First-principles data

Formula, Case, Theory, Remark, Result
(101)-oriented alpha-cristobalite SiO2 with a silanol number of 4.9 OH/nm2 (all single silanols), "reaction O-Zr(NMe2)3* + H2S → O-Zr(NMe2)2(SH)* + HNMe2 (co-reactant's ligand exchange; following O-H* + Zr(NMe2)4 → O-Zr(NMe2)3* + HNMe2; the grafted Zr is bonded to one O and one OH of the surface), 1.63 nm² cell", HSE06-D3(BJ)//r²SCAN+rVV10, the starting surface has a lower form, calculated thin-slab band gap including surface states before the reaction 4.57 eV; vacuum-referenced highest occupied level of the unreacted slab -5.61 eV; slab LUMO energy relative to vacuum before the reaction step -1.03 eV; calculated band gap of the thin slab at the transition state (surface states included) 4.52 eV; calculated thin-slab E_g including surface states after reaction and desorption of any gaseous byproduct 4.84 eV; top of the slab's occupied states referenced to vacuum after the step once any gaseous product has left -6.07 eV
otherwise H-covered Si(110), "reaction GeCl3* + H* → GeCl2* + HCl(g) (elimination from an adsorbed fragment; the group's Cl leaves with the other site's H) at two bonded surface atoms (Si-GeCl3 and Si-H), 1.25 nm² cell", HSE06-D3(BJ)//r²SCAN+rVV10, "its k-points omit Γ, so the gap may be too wide", "calculated thin-slab band gap including surface states before the reaction 2.50 eV; vacuum-referenced highest occupied level of the unreacted slab -6.24 eV; slab LUMO energy relative to vacuum before the reaction step -3.74 eV; calculated thin-slab E_g including surface states after reaction and desorption of any gaseous byproduct 2.24 eV; top of the slab's occupied states referenced to vacuum after the step once any gaseous product has left -6.07 eV; slab ε_LUMO referenced to the vacuum level (after the step, any evolved gas removed) -3.83 eV"